Simulation summary

Calculations on the CC(O)CHC(CF₂)O* → CC(O)CHC(CF)O* + F* step on a η2-CuAl(001) slab with Al/Cu termination, Miller indices referred to axes b < c < a with rev-vdW-DF2 (remark: not checked against measurements; the surface itself rearranges) yield a surface reaction energy ΔE, each adsorbate in its own cell of -1.58 eV. With r²SCAN+rVV10//rev-vdW-DF2, we obtain for the decomposition of chemisorbed or physisorbed CH₂CHCHCH₂ to surface-bound CH₂CHCHCH and H on Hf/N-terminated HfN(100) (remark: not checked against measurements) a surface reaction energy ΔE, each adsorbate in its own cell of 0.65 eV.